Calculated properties

Task: estimate the DFT (r2SCAN) result for Sc3ZrO6 (P21/m).
Answer: average volume per atom 11.1 Å³/atom

Q: What does HSE06 + SOC give for ordered Ba0.5Sr0.5TiN2 (P4mm, No. 99)?
A: The σ/τ (undoped, 900 K) is 0.00019 ×10¹⁸ per Ω m s.

Q: What does DFT (r2SCAN) give for scheelite-type CaSeO4 (at 600 K)?
A: The κph is 2.3 W/(m K), the lattice thermal conductivity without isotope scattering is 2.3 W/(m K), the lattice thermal conductivity including grain-boundary scattering (100 nm grains) is 2.1 W/(m K), the thermal diffusivity due to phonons is 0.76 mm²/s, the constant-volume heat capacity is 3.03 MJ/(m³ K) and the heat-capacity-weighted anharmonic phonon linewidth as a percentage of frequency is 3.6.

Task: estimate the DFT (r2SCAN) result for Sr6YAl(BO3)6 (R-3, No. 148).
Answer: largest ωLO among the polar modes 1355 cm⁻¹

Task: estimate the r2SCAN + SOC result for hole transport in skutterudite RhAs3 (remark: The undoped crystal's own electrons and holes change the coefficient by 10 μV/K or more up to 10¹⁸ per cm³ at 300 K, up to 10¹⁹ at 600 K and up to 10¹⁹ at 900 K, and the second set's often at heavier doping and lower temperature too. Those values hang on the gap, and on giving electrons and holes the same relaxation time. r2SCAN can close a real gap. HSE06 gives these bands a gap of 0.04 eV).
Answer: thermoelectric power at 900 K and a carrier density of 1e+18 cm⁻³ 32 μV/K, thermoelectric power at 900 K and a carrier density of 1e+19 cm⁻³ 43 μV/K and thermoelectric power at 900 K and a carrier density of 1e+20 cm⁻³ 72 μV/K

Q: What does r2SCAN+rVV10 give for GeSb2Te4 (R3m, No. 160)?
A: The single-axis rms displacement u_rms (Ge, 298 K) is 0.123 Å, the single-axis rms displacement u_rms (Sb, 298 K) is 0.124 Å and the single-axis rms displacement u_rms (Te, 298 K) is 0.111 Å.

Task: estimate the HSE06 + SOC result for hole transport in YCuW2O8 (P-1, No. 2).
Answer: thermoelectric power at 900 K and a carrier density of 1e+18 cm⁻³ 773 μV/K, thermoelectric power at 900 K and a carrier density of 1e+19 cm⁻³ 574 μV/K, thermoelectric power at 900 K and a carrier density of 1e+20 cm⁻³ 376 μV/K and thermoelectric power at 900 K and a carrier density of 1e+21 cm⁻³ 179 μV/K

Q: What does r2SCAN+U give for NiNb2O6 (P321, No. 150) (at 300 K)?
A: The wavenumber below which modes carry 50% of the heat in a polycrystal with 100 nm grains is 77 cm⁻¹ and the wavenumber below which modes carry 90% of the heat in a polycrystal with 100 nm grains is 234 cm⁻¹.

Q: What does HSE06 + SOC give for hole transport in BaSe2F10 (C2/c, No. 15)?
A: The thermoelectric power at 300 K and a carrier density of 1e+18 cm⁻³ is 754 μV/K, the thermoelectric power at 300 K and a carrier density of 1e+19 cm⁻³ is 556 μV/K, the thermoelectric power at 300 K and a carrier density of 1e+20 cm⁻³ is 359 μV/K and the thermoelectric power at 300 K and a carrier density of 1e+21 cm⁻³ is 166 μV/K.

Task: estimate the r2SCAN+U result for KFeCl3 (Pnma, No. 62) (at 300 K).
Answer: κph 1.1 W/(m K), lattice thermal conductivity without isotope scattering 1.1 W/(m K), lattice thermal conductivity including grain-boundary scattering (100 nm grains) 0.99 W/(m K), thermal diffusivity due to phonons 0.68 mm²/s, constant-volume heat capacity 1.65 MJ/(m³ K) and heat-capacity-weighted anharmonic phonon linewidth as a percentage of frequency 4.6

Q: What does DFT (r2SCAN) give for Al8SbAs7 (F-43m)?
A: The mean linear thermal expansivity at 1000 K is 5.7 ppm/°C and the mean linear thermal expansivity at 1300 K is 5.8 ppm/°C.

Q: What does HSE06 + SOC give for BaTe2 (Pnma, No. 62)?
A: The intrinsic electron or hole concentration at 600 K is 9.1e+16 cm⁻³ and the intrinsic electron or hole concentration at 900 K is 2.1e+18 cm⁻³.